With DFT-r2SCAN, we obtain for potassium arsenide in P6$_{3}$/mmc, no. 194 a computed Kane energy of the transition across the least direct gap of 1.39 eV.

Calculations on cadmium indium sulfide in P-3m1, no. 164 with DFT-r2SCAN yield a computed Kane energy of the transition across the least direct gap of 0.00 eV and a computed height of the onset of absorption above the band gap of 0.58 eV.

Calculations on SbSeI in Pnma (gap: HSE06, wavelength: 589, thickness: 100) with PBE+D3 yield a computed Kane energy of the transition across the least direct gap of 0.80 eV.

With r²SCAN+rVV10, we obtain for magnesium chloride in Pnma, no. 62 (gap: HSE06, wavelength: 589, thickness: 500) a computed Kane energy of the transition across the least direct gap of 0.00 eV.

Calculations on NbOBr2 in P2 (gap: HSE06, wavelength: 589, thickness: 500) with DFT-r2SCAN yield a computed Kane energy of the transition across the least direct gap of 0.00 eV.

Calculations on thorium dioxide in Pnma, no. 62 with DFT-r2SCAN yield a computed Kane energy of the transition across the least direct gap of 0.00 eV.

With r²SCAN+rVV10, we obtain for gamma-SnF2 in P41212 a computed Kane energy of the transition across the least direct gap of 2.70 eV.

With DFT-PBEsol, we obtain for cesium pyrosulfate in P1, no. 1 (gap: HSE06, wavelength: 589, thickness: 500) a computed Kane energy of the transition across the least direct gap of 0.00 eV.

With DFT-r2SCAN, we obtain for Na$_{5}$As$_{2}$H in I4$_{1}$md, no. 109 a computed Kane energy of the transition across the least direct gap of 5.10 eV and a computed height of the onset of absorption above the band gap of 0.05 eV.

Calculations on rubidium sodium titanium oxide (RbNaTiO$_{3}$) in C2/c, no. 15 (gap: G0W0, wavelength: 589, thickness: 500) with r²SCAN+rVV10 yield a computed Kane energy of the transition across the least direct gap of 0.57 eV.

Calculations on RbBr2Cl in R3m with DFT-r2SCAN yield a computed Kane energy of the transition across the least direct gap of 0.00 eV.

Calculations on potassium copper gallium phosphide (K$_{2}$CuGaP$_{2}$) in Pmmn, no. 59 with r²SCAN+rVV10 yield a computed Kane energy of the transition across the least direct gap of 1.28 eV.

With DFT-r2SCAN, we obtain for Ba3CaMoO7 in P21/m (gap: G0W0, wavelength: 589, thickness: 500) a computed Kane energy of the transition across the least direct gap of 0.02 eV.

Calculations on MgAl$_{2}$GeAs$_{4}$ in I-4, no. 82 with r²SCAN+rVV10 yield a computed Kane energy of the transition across the least direct gap of 4.06 eV.

With DFT-r2SCAN, we obtain for Ti2Ir2ZnSn2 in I-42d a computed Kane energy of the transition across the least direct gap of 0.30 eV.

Calculations on Cs3CuAu2As2 in C2/m (gap: HSE06, wavelength: 589, thickness: 500) with DFT-r2SCAN yield a computed Kane energy of the transition across the least direct gap of 0.99 eV.

Calculations on NaCaTaS4 in Pnma with r²SCAN+rVV10 yield a computed Kane energy of the transition across the least direct gap of 0.31 eV.

With r²SCAN+rVV10, we obtain for indium tin iodide (In$_{2}$SnI$_{4}$) in Cmmm, no. 65 a computed Kane energy of the transition across the least direct gap of 0.12 eV.

Calculations on rubidium tin trichloride in Cmcm, no. 63 with r²SCAN+rVV10 yield a computed Kane energy of the transition across the least direct gap of 0.80 eV.

Calculations on AgZnGaS3 in Cm with DFT-r2SCAN yield a computed Kane energy of the transition across the least direct gap of 1.28 eV and a computed height of the onset of absorption above the band gap of 0.51 eV.

Calculations on TeI$_{3}$Br in Immm, no. 71 with DFT-r2SCAN yield a computed Kane energy of the transition across the least direct gap of 0.00 eV and a computed height of the onset of absorption above the band gap of 0.27 eV.

Calculations on strontium gold oxide (Sr$_{2}$AuO$_{3}$) in C2/m, no. 12 with DFT-r2SCAN yield a computed Kane energy of the transition across the least direct gap of 3.40 eV and a computed height of the onset of absorption above the band gap of 0.01 eV.

With DFT-r2SCAN, we obtain for lutetium silver sulfide (LuAgS$_{2}$) in Pnma, no. 62 a computed Kane energy of the transition across the least direct gap of 1.18 eV.

With r²SCAN+rVV10, we obtain for rubidium tin fluoride (RbSn$_{2}$F$_{5}$) in Cm, no. 8 a computed Kane energy of the transition across the least direct gap of 1.76 eV.